Computed values

rubidium zirconium oxide Rb2Zr2O5 in P4/mmm, #123; SevenNet-l3i5 (machine-learned potential); shear modulus (Hill average): 36.39 GPa; Young's modulus (Hill average): 95.78 GPa; elastic constant C11: 156.7 GPa; elastic constant C12: 129.3 GPa; elastic constant C13: 42.25 GPa; elastic constant C33: 102.4 GPa
Cu4SbAs in P4mm, #99; PET-MAD-S 1.6 (machine-learned potential); shear modulus (Hill average): 19.74 GPa; Young's modulus (Hill average): 55.73 GPa; elastic constant C11: 142.5 GPa; elastic constant C12: 71.32 GPa; elastic constant C13: 88.40 GPa; elastic constant C33: 176.1 GPa